Calculated properties

According to rVV10, In2Ga2STe3 [P3m1] (+1.5% (0001) biaxial strain) has a total energy per atom referenced to zero strain of 3.043 meV atom⁻¹ and an average in-plane stress (tensile positive) of 0.993 GPa.

According to DFT (PBEsol), NaLiCdTiO4 [I-4] (-1.5% (001) biaxial strain) has a total energy per atom referenced to zero strain of 0.902 meV atom⁻¹ and an average in-plane stress (tensile positive) of -0.742 GPa.

At the SCAN level, antifluorite K2Te (uniaxial strain ε = +4.5% along [001]) shows a total energy per atom referenced to zero strain of 4.343 meV atom⁻¹ and a uniaxial stress (tension positive) of 0.890 GPa.

According to DFT (r2SCAN), SrH2PbO2BrCl [Cm] (+3% uniaxial strain along [100], other dimensions held) has a total energy per atom referenced to zero strain of 2.442 meV atom⁻¹ and a uniaxial stress (tension positive) of 1.316 GPa.

According to DFT (r2SCAN), AgAlS2 [P3m1] (-2.4% biaxial strain in the (11-20) plane) has a total energy per atom referenced to zero strain of 11.92 meV atom⁻¹ and an average in-plane stress (tensile positive) of -4.389 GPa.

According to r2SCAN-L, the indium aluminum nitride In2AlN3 [I-4m2] (-0.75% (001) biaxial strain) has a total energy per atom referenced to zero strain of 0.993 meV atom⁻¹ and an average in-plane stress (tensile positive) of -1.323 GPa.

At the DFT (r2SCAN) level, CaZnOS [P6_3mc] (uniaxial strain ε = -0.75% along [11-20]) shows a total energy per atom referenced to zero strain of 0.321 meV atom⁻¹ and a uniaxial stress (tension positive) of -0.800 GPa.

At the CHGNet 0.3.0 (machine-learned potential) level, M'-YTaO4 [P2/c] (-1% (010) biaxial strain) shows a total energy per atom referenced to zero strain of 1.881 meV atom⁻¹ and an average in-plane stress (tensile positive) of -2.521 GPa.

According to SevenNet-l3i5 (machine-learned potential), cubic CdSe [F-43m] (uniaxial ε_[110] = +3%, ε⊥ = 0) has a total energy per atom referenced to zero strain of 5.485 meV atom⁻¹ and a uniaxial stress (tension positive) of 1.934 GPa.

At the PET-OMat-S (machine-learned potential) level, the zirconium ruthenium silicide Zr2RuSi2 [Immm] (uniaxial strain ε = -0.5% along [001]) shows a total energy per atom referenced to zero strain of 0.347 meV atom⁻¹ and a uniaxial stress (tension positive) of -1.307 GPa.

At the DFT (PBEsol) level, the potassium silver iridium chloride K2AgIrCl6 [P-3m1] (uniaxial strain ε = -0.5% along [1-100]) shows a total energy per atom referenced to zero strain of 0.045 meV atom⁻¹ and a uniaxial stress (tension positive) of -0.106 GPa.

At the DFT (r2SCAN) level, Sn3Pb3S2Se4 [C2] (+0.5% biaxial strain in the (010) plane) shows a total energy per atom referenced to zero strain of 0.408 meV atom⁻¹ and an average in-plane stress (tensile positive) of 0.469 GPa.